| Compound | Symmetry | Functional | Remark | Result |
|---|---|---|---|---|
| W2Nb2Si3Ge | Pmm2 | BLYP | doubtful: it relaxed to a cell whose proportions differ from the given one's by over 8% | ΔE_f 0.02 eV atom⁻¹ |
| Rb2SnPbI6 | P4/mmm | DFT-PBEsol | - | calculated smallest direct gap 0.559 eV |